{"formula": "the gas-phase reaction SbH2(SMe) → SbH2 + SMe", "xc": "ωB97M(2)//PBE0-D3(BJ)", "remark": "not checked against measurements", "bond dissociation enthalpy (BDE) at 298 K [kJ mol⁻¹]": 234.9}
{"formula": "amorphous In-Ga-Zn oxide (In:Ga:Zn = 4:2:3)", "case": "O atom (bonded to 1 In and 3 Zn at 1.93 to 2.32 Å), defect-free, quenched sample 4", "xc": "r2SCAN", "remark": "such values missed their lab check; a learned potential made the glass", "oxygen-17 quadrupolar coupling C_Q [MHz]": 3.09, "EFG asymmetry parameter η": 0.87}
{"formula": "the reaction MoO2(NH)Cl2* → MoO2Cl2* + NH* on Mo/N-terminated β-Mo2N(001)", "xc": "harmonic transition-state theory on r2SCAN+rVV10//rev-vdW-DF2", "remark": "the same calculation in rev-vdW-DF2 missed its lab check on barriers", "lg(k_fwd/s⁻¹) at 200 °C": -1.8, "lg(k_fwd/s⁻¹) at 300 °C": 0.8, "lg(k_fwd/s⁻¹) at 400 °C": 2.6, "log₁₀(k_−1/s⁻¹), reverse step, per site with θ = 1 for each reacting adsorbate, T = 300 °C": -11.1}
{"formula": "yttrium–indium neutral-atom pair in isolation", "case": "lowest state found, a positive value means In is the positive end of the dipole", "xc": "scalar-relativistic r2SCAN", "dipole at 0.7 Å internuclear separation [D]": -4.27, "dipole at 0.8 Å internuclear separation [D]": -5.09, "dipole at 0.9 Å internuclear separation [D]": -5.48, "dipole at 1 Å internuclear separation [D]": -6.06, "dipole at 1.1 Å internuclear separation [D]": -6.58, "dipole at 1.2 Å internuclear separation [D]": -6.84}
{"formula": "amorphous indium gallium zinc oxide with an atomic ratio of In:Ga:Zn = 1:3:6", "case": "O atom (bonded to 1 In and 2 Zn at 1.92 to 2.04 Å), undefected host, quenched structure no. 4", "xc": "HSE06 on r2SCAN geometries", "remark": "such values missed their lab check; a learned potential made the glass", "oxygen-17 quadrupolar coupling C_Q [MHz]": 3.87}
{"formula": "a-HfO2 with an OH site density of 6.7 sites/nm²", "case": "reaction O-H* + MoO2Cl2 → O-MoO2Cl* + HCl at a full inhibitor layer of butanethiol (bound by BuSH + OH* → C4H9S* + H2O; 3.3 per nm²), less one molecule per cell,, 1.19 nm² periodic slab model", "xc": "ωB97M-V//r2SCAN+rVV10", "remark": "not checked against measurements; one patch of a glass that a learned potential made", "TS energy relative to separated reactants [eV]": -0.71, "activation energy Ea referenced to the adsorbed state [eV]": 0.53, "change in transition-state energy on inhibition, inhibited minus uninhibited, most favourable site on each surface [eV]": 0.38, "reaction energy with the products still adsorbed, referenced to the separated reactants [eV]": -0.92, "ΔE_rxn (separated reactants → separated products) [eV]": -0.54}
{"formula": "surface dissociation step CH3NC* + * → CH2NC* + H* on Co/Si-terminated CoSi(100)", "xc": "r2SCAN+rVV10//rev-vdW-DF2", "remark": "the same calculation in rev-vdW-DF2 missed its lab check; the slab's lower magnetic state isn't used", "activation energy from the adsorbed reactant [eV]": 1.08}
{"formula": "Si(100) (2×1) reconstructed surface with every dimer atom capped by one H", "case": "reaction Si-H* + B2H6 → Si-B2H5* + H2, 1.18 nm² periodic slab model", "xc": "rev-vdW-DF2//r2SCAN+rVV10", "remark": "r2SCAN+rVV10 missed its lab check on barriers; a lower path may exist; other bonds change too", "activation energy Ea referenced to the adsorbed state [eV]": 1.41, "TS energy relative to separated reactants [eV]": 1.21}
{"formula": "a-Ta2O5 with an OH site density of 4.7 sites/nm²", "case": "reaction [C6H5N]H* + Ru(EtCp)2 → [C6H5N]Ru(EtCp)* + EtCpH (Ru(EtCp)2 = bis(ethylcyclopentadienyl)ruthenium) at a full inhibitor layer of aniline (bound by aniline + OH* → C6H6N* + H2O; 3.9 per nm²), less one molecule per cell,, 1.27 nm² periodic slab model", "xc": "r2SCAN+rVV10", "remark": "not checked against measurements; crowded by its periodic images; one patch of a glass that a learned potential made; the slab has a lower form", "activation energy Ea referenced to the adsorbed state [eV]": 2.71}
{"formula": "SiO2 on Si0.75Ge0.25(001) strained to Si", "case": "Si dangling bond (backed by two Si and one Ge, a centre of the Pb family) near the interface, 0.9 Å into the Si0.75Ge0.25 from interface 1, total charge 0, reaction: Si• + H2O → Si-OH + H", "xc": "HSE06", "remark": "one path at one site in one model; the released atom ends up bonded, not free; not checked against measurements", "initial-state energy relative to the isolated neutral dangling bond and gas-phase H2O [eV]": -0.10, "energy of the transition state with respect to the neutral dangling bond plus free H2O [eV]": 0.89}
{"formula": "InP(110) surface without adsorbates", "case": "reaction Mg(C5H5)2(g) → MgC5H5* + C5H5* (dissociative adsorption; MgC5H5 goes to the P atom and C5H5 to the In atom) at two bonded surface atoms (bare In and bare P), 1.47 nm² simulation cell", "xc": "RPBE//r2SCAN+rVV10", "remark": "r2SCAN+rVV10 missed its lab check on barriers; a higher saddle may lie on the way; the saddle covers only part of the step; the saddle may be that of another motion", "Ea (relative to the adsorbed state) [eV]": 0.87, "transition state energy with respect to the isolated reactants [eV]": 1.06, "reverse barrier (from the adsorbed state) [eV]": 0.77, "overall energy barrier (largest rise from any state to a later one) [eV]": 1.06}
{"formula": "amorphous In-Ga oxide (In:Ga = 3:1)", "case": "O atom (bonded to 4 In; 3.80 Å from the defect) at interstitial H (charge +1; as a hydroxyl; nearest metals In at 2.7 Å, In at 2.8 Å, In at 2.8 Å, In at 3.0 Å and In at 3.0 Å)", "xc": "LAK on r2SCAN geometries", "remark": "such values missed their lab check; a learned potential made the glass; includes a lasting rearrangement of the glass", "oxygen-17 quadrupolar coupling C_Q [MHz]": -2.71}